scalar-relativistic ωB97M-V predicts that a neutral Tc atom interacting with a neutral Sb atom in vacuum (lowest potential curve found, separated-atom asymptote set to zero) (remark: not checked against measurements) has a potential energy of interaction with the atoms 2.4 Å apart of -1.837 eV.